Calculated properties

compound & method & remark & Cahill-Pohl minimum thermal conductivity at 300 K [W/(m K)] & Cahill-Pohl minimum thermal conductivity at high temperature [W/(m K)] & longitudinal speed of sound [km/s] & transverse speed of sound [km/s] \\
\hline
a-Ga$_8$Sb$_{48}$Te$_{44}$ (at.%) & r2SCAN+rVV10 & a learned potential made the glass; its conductivities tend to be high & 0.26 & 0.26 & 2.35 & 1.31 \\